Q: What does PBE+U give for Gd$_{3}$RhRu [P6$_{3}$/m]?
A: The net magnetic moment is 4.39 μB per atom.

Task: estimate the PBE result for BaCaVO<sub>4</sub> [I4mm, tetragonal] ((100)-plane biaxial strain: +1.5%).
Answer: spin polarisation near the Fermi level 85.91 % and largest spin moment on one atom 0.899 μB

Task: estimate the PET-OMat-S (machine-learned potential) result for AgCu$_{2}$Ga [F$\bar{4}$3m].
Answer: formation energy 0.03 eV per atom

Task: estimate the PBEsol result for AsBrNaY [P4/mmm] (ε$_{biax}$ = -3% in the (001) plane) (remark: doubtful).
Answer: density of states within about 0.2 eV of the Fermi level 0.038 states/eV per atom